First-principles data

SiHCl3 adsorbed on θ-TaN(0001), with a full layer of NH in the places of the next N, coverage 1.12 per nm², intact / r2SCAN+rVV10 (remark: an idealized termination) / surface distortion energy 0.00 eV / E(adsorbate in adsorbed geometry) − E(relaxed free adsorbate) 0.00 eV / adsorbate-slab interaction energy, excluding deformation energies -0.40 eV / E_ads,nl (nonlocal dispersion part of the adsorption energy) -0.33 eV / zero-point vibrational energy difference upon adsorption 0.01 eV / highest-frequency harmonic mode of the adsorbate 2299 1/cm
the reaction WO(C2H5)F3* → WOF3* + C2H5* on W(110) / RPBE//rev-vdW-DF2 / energy barrier for the surface reaction from the adsorbed initial state 0.66 eV
single interstitial In atom in a-Al₂O₃, charge +1, mean over cells / DD-PBE0 on r2SCAN geometries (remark: not checked against measurements; a learned potential made the glass; a lower path may be missing) / migration energy barrier to a distance of 10 Å, referenced to the lowest site 3.70 eV
ligand exchange Cu(acac)2 + BCl₃ → Cu(acac)Cl + BCl₂OC(CH₃)(CHC(CH₃)(O)) in the gas phase, acac: acetylacetonate / PW6B95-D3(BJ)//ωB97X-D3(BJ) (remark: not checked against measurements) / molar reaction enthalpy ΔrH at T = 298 K -77.5 kJ/mol
amorphous In-Ga-Zn-O (In:Ga:Zn = 3:1:1), O atom (bonded to 2 In and 2 Zn at 2.05 to 2.17 Å), defect-free, quenched sample 7 / DFT (r2SCAN) (remark: such values missed their lab check; a learned potential made the glass) / ¹⁷O quadrupolar coupling constant C_Q 2.21 MHz / η (EFG) 0.79
the gas-phase oxidative addition Ir(EtCp) + HBr → IrH(EtCp)Br / PW6B95-D3(BJ)//ωB97X-D3(BJ) (remark: the same calculation in ωB97M-V missed its lab check on transition metals' reaction enthalpies; strong spin-orbit coupling is left out) / molar reaction enthalpy ΔrH at T = 298 K -368.0 kJ/mol
unsupported 6-cation-layer Hf₀.₅Zr₀.₅O₂ (101) slab cleaved from the tetragonal P42/nmc phase, indexed on a 3.6 × 3.6 × 5.2 Å cell, Hf and Zr in alternate planes, bare, doped with 2 Gd for Hf and 1 O vacancy per 45 Å² cell, dopants in the middle layers / r2SCAN+rVV10 (remark: not checked against measurements; the doped film is only metastable) / mean doping-induced bond-vector change in cation layer 1 from the surface, averaged over both faces 0.20 Å / mean doping-induced bond-vector change in cation layer 2 from the surface, averaged over both faces 0.28 Å / mean doping-induced bond-vector change in cation layer 3 from the surface, averaged over both faces 0.24 Å
product complex of the gas-phase protolysis Ir(Me-amd)(CO)2 + HCOOH → Ir(HCOO)(CO)2 + HMe-amd, singlet; HMe-amd: N,N'-dimethylacetamidine, Me-amd: N,N'-dimethylacetamidinate / r2SCAN-D4//ωB97X-D3(BJ) (remark: not checked against measurements) / 298 K enthalpy referenced to the isolated reactants -95.5 kJ/mol
SiHCl₃* → SiCl₃* + H* on O-precovered, Si-terminated Mo₃Si(110) (16.3 O/nm²), 1.35 nm² cell / rev-vdW-DF2 (remark: this method missed its lab check on clean surfaces' barriers; the surface itself rearranges; the layer rearranges into a lower form than its reference; counts from the reactant's rearranged layer; the top may be too high, as its layer is in a higher form than the reactant's; the search may have missed a lower arrangement of the layer; may include a further rebuilding of the surface; only an estimate, as no saddle converged) / energy barrier for the surface reaction from the adsorbed initial state 1.21 eV
a-GaZnO (Ga:Zn = 1:2), O vacancy holding one H (charge 0; as H on metal; the missing O was bonded to 2 Ga and 1 Zn; nearest metals Zn at 1.6 Å, Ga at 1.9 Å, Ga at 2.1 Å, Zn at 3.1 Å and Zn at 3.5 Å) / HSE06 on r2SCAN geometries (remark: not checked against measurements; a learned potential made the glass; this form is never the stable one in HSE06) / overall ESR hyperfine broadening from In, Ga and H nuclei (standard deviation σ) 84.7 mT / rms EPR linewidth ΔB_rms (whole pattern, In, Ga and H hyperfine structure, top-contributing nucleus left out) 5.2 mT / spin participation number divided by the number of atoms in the cell (N ≈ 160) 0.037
monoclinic HfO₂ (-111) surface after fluorination (18.3 × 10¹⁴ F atoms/cm²), F atom (bonded to Xe) of intact adsorbed XeF2, coverage 0.76 per nm² / PBEsol ΔSCF on r2SCAN+rVV10 geometries (remark: its lab check passed, but had no case like this; the surface is metastable, as it has a lower form; a bond of the surface opens; less sure, as electrons probably drifted into a level that the hole pulls down) / F 1s binding energy (referenced to the vacuum level of the adsorbate-free surface, calibrated to one measured line) 692.19 eV
reaction Cu(hfac)(cod)* → Cu(hfac)* + cod* on Al-terminated θ-CuAl2(001) precovered with 3.8 C2H5 per nm², 1.83 nm² cell, cod: 1,5-cyclooctadiene, hfac: hexafluoroacetylacetonate / optB88-vdW//rev-vdW-DF2 (remark: the same calculation in rev-vdW-DF2 missed its lab check on clean surfaces' barriers; the surface itself rearranges; the layer rearranges into a higher form than its reference, and a lower one may exist; it binds differently on the clean surface; further bonds break past the saddle) / coverage-induced shift of the transition-state energy from its clean-surface value, both relative to the gas phase 0.36 eV
reaction AlH(acac)* → Al(acac)* + H* on Al/Cu-terminated η2-CuAl(001) (axes b < c < a), acac: acetylacetonate / r2SCAN+rVV10//rev-vdW-DF2 (remark: the same calculation in rev-vdW-DF2 missed its lab check) / energy barrier for the surface reaction from the adsorbed initial state 1.17 eV
a-InZnO (In:Zn = 1:2), O atom (bonded to 2 In and 2 Zn; 2.85 Å from the defect) at interstitial H (charge -1; as H on metal; nearest metals In at 1.9 Å, Zn at 2.0 Å, In at 2.2 Å, In at 3.2 Å and In at 3.2 Å) / DFT (r2SCAN) (remark: not checked against measurements; a learned potential made the glass; usually not the lowest form at this charge; without the cell's charged background, about 0.2 eV higher per unit of positive charge; with the core hole its sign may differ) / initial-state O 1s core-level binding energy shift relative to the O average in the defect-free film -0.07 eV / initial-state contribution to the O 1s binding energy shift, referenced to the same atom with no defect present 0.07 eV
Hf₂Si₂O₅N₂ with an amorphous structure, one Ar atom / r2SCAN+rVV10 (remark: not checked against measurements; a learned potential made the glass; in some cells what the saddle joins is unconfirmed, or the top is approximate, as no saddle converged) / median permeation barrier over 5 cells (highest point on the lowest-barrier path through the glass, relative to the free gas) 3.38 eV / gas permeation activation barrier with zero-point vibrational energy (free gas to the highest point on the easiest path through the amorphous matrix, median for 5 cells) 3.42 eV
a-InZnO (In:Zn = 1:5), Zn atom (bonded to 3 O; 3.02 Å from the defect) at an O vacancy with one H 3.5 Å away (charge -1; as H on metal; the missing O was bonded to 1 In and 3 Zn; the metals nearest to the vacant site are In at 1.6 Å, Zn at 1.9 Å, Zn at 2.6 Å, Zn at 2.6 Å and Zn at 3.0 Å) / DFT (r2SCAN) (remark: not checked against measurements; a learned potential made the glass; metals trap two of the electrons, and in HSE06 such forms are almost never as stable as charge +1; includes a lasting rearrangement of the glass; without the cell's charged background, about 0.2 eV higher per unit of positive charge; with the core hole its sign may differ) / initial-state Zn 1s core-level binding energy shift relative to the Zn average in the defect-free film 0.78 eV / initial-state contribution to the Zn 1s binding energy shift, referenced to the same atom with no defect present 0.00 eV
amorphous In-Ga-Zn-O (In:Ga:Zn = 1:4:1), Ga atom (bonded to 5 O; to 4 O without the defect; 3.90 Å from the defect) at an O vacancy holding two H (charge +2; as one H on metal and a hydroxyl; the missing O was bonded to 1 In, 1 Ga and 1 Zn; nearest metals Ga at 2.0 Å, In at 2.2 Å, Zn at 2.2 Å, Ga at 3.2 Å and Ga at 3.8 Å) / DFT (r2SCAN) (remark: not checked against measurements; a learned potential made the glass; without the cell's charged background, about 0.2 eV higher per unit of positive charge; with the core hole its sign may differ) / initial-state Ga 1s core-level binding energy shift relative to the Ga average in the defect-free film 0.56 eV / initial-state contribution to the Ga 1s binding energy shift, referenced to the same atom with no defect present 0.32 eV
reactant complex of the gas-phase reaction Ru(C2H5)Cp(CO)2 + Si(NH2)(OSiH3)3 → Ru(NH2)Cp(CO)2 + Si(OSiH3)3(CH2CH3), singlet; second reactant: a molecular model of an amino group on oxide; surface modeled: silicon oxynitride / PW6B95-D3(BJ)//ωB97X-D3(BJ) (remark: not checked against measurements) / 298 K enthalpy referenced to the isolated reactants -30.5 kJ/mol
α-cristobalite SiO2(101) with 4.9 single silanols per nm², band of the antisymmetric Si-C stretch of CH3 bonded to Si (mixed with the rock of CH3 bonded to Si; one mode per cell) at the reacting site before the step O-SiMe3* + GaMe3 → O-GaMe2* + SiMe4 (earlier: SiMe3(NMe2) binds at O-H and loses NMe2 as HNMe2), 1.6 nm² cell / DFT-PBEsol / average length of the bonds undergoing the stretching vibration 1.865 Å
amorphous In-Zn oxide (In:Zn = 1:3), O atom (neighbours Zn at 1.85 Å (which has 4 O), Zn at 1.87 Å (4 O), Zn at 1.89 Å (4 O)), defect-free, quenched sample 6, 1 eV broadening, energy scale calibrated to ZnO's measured peak / LAK with a full core hole on r2SCAN geometries (remark: such values missed their lab check; a learned potential made the glass) / O K-edge onset energy (σ = 0.25 Mb) 531.57 eV / spectral centroid Ec of the oxygen K-edge absorption in the range 528 to 548 eV 538.92 eV / oxygen K-edge absorption peak energy (1st of 3 peaks) 533.9 eV / O K-edge photoabsorption peak location (no. 2 of 3) 537.3 eV / oxygen K-edge NEXAFS peak position (3rd peak out of 3) 543.4 eV
Cl loss from adsorbed RhCl(CO)₂ to give Rh(CO)₂* and Cl* on the Al/Rh termination of RhAl(110) after preadsorption of 3.0 CH₃CH(CH₂)CH₃/nm², 1.01 nm² cell / r2SCAN+rVV10//rev-vdW-DF2 (remark: the same calculation in rev-vdW-DF2 missed its lab check on clean surfaces' barriers; the clean surface's value is doubtful) / coverage-induced shift of the transition-state energy from its clean-surface value, both relative to the gas phase 0.14 eV
RuAl in Pm-3m, cubic, free-standing 0.44 nm diameter [111] nanowire, 6 atoms per repeat, as Al3Ru3 / RPBE on rescaled r2SCAN geometries / g(EF), electronic density of states per atom at the Fermi level 0.836 states/(eV atom)
rutile TiO2 in P42/mnm, Ag on Ti's site, charge -2, spin 1/2, about C2h symmetry, nucleus: Ti with 6 O at 1.87 to 2.05 Å, 3.49 Å from the atom with the most spin, mean of 2 alike / hybrid DFT (HSE06) (remark: hardly checked against measurements for such a metal) / isotropic HFCC of titanium-47 -0.13 MHz / axial component of the ⁴⁷Ti hyperfine tensor, (A∥ − a_iso)/2 -0.39 MHz
C in Fd-3m, Re on C's site, charge -1 / PBEsol (partly with r2SCAN force constants) + T-matrix (remark: not checked against measurements; from a small supercell, whose images affect the defect strongly) / ν_res, lowest resonant scattering frequency of phonons, sharp or broad, from phase shifts 4.7 THz